DFT results

[r²SCAN with half a core hole] InGaZnO4 (amorphous, quench rate = 3 K/ps), O atom (neighbours Ga at 1.90 Å (which has 4 O), Ga at 2.02 Å (5 O), In at 2.03 Å (4 O), Zn at 2.36 Å (5 O)), quenched structure 5, no defects, broadening of 1 eV, energy axis shifted so the ZnO peak matches experiment (remark: not checked against measurements; a learned potential made the glass): peak cross-section of the O K-edge absorption (1st of 2 peaks) = 1.14 Mb, peak cross-section of the O K-edge absorption (2nd of 2 peaks) = 0.68 Mb
[r²SCAN with a full core hole] amorphous In-Ga oxide (In:Ga = 1:5), O atom (neighbours Ga at 1.88 Å (which has 5 O), Ga at 1.91 Å (5 O), In at 2.14 Å (4 O)), defect-free, quenched sample 7, 1 eV broadening, energy scale calibrated to ZnO's measured peak (remark: not checked against measurements; a learned potential made the glass): peak cross-section of the O K-edge absorption (1st of 2 peaks) = 1.39 Mb, peak cross-section of the O K-edge absorption (2nd of 2 peaks) = 0.43 Mb